Simulation summary

monoclinic hafnium oxide, C dopant on an O site paired with a Sn dopant on a Hf site (CO–SnHf), O site with 3 Hf ligands, mean bond length 2.08 Å, net spin moment 1 μB when the charge is +3 and 0 μB when it is +2
functional: HSE06 + one-dimensional multiphonon theory
remark: it has rearranged away from the named sites; one charge is never the lowest (negative U); the host also self-traps holes; the repulsion is overstated; depends on where the coupling is taken; such values missed their lab check badly, and real capture can be far faster
direct multiphonon capture cross-section at 300 K (hole capture at charge +2): 2.9e-24 cm²
direct multiphonon capture cross-section at 450 K (hole capture at charge +2): 3.9e-23 cm²
direct multiphonon capture coefficient at 300 K (hole capture at charge +2): 1.9e-17 cm³/s
activation energy of the capture cross-section near 300 K (hole capture at charge +2): 0.17 eV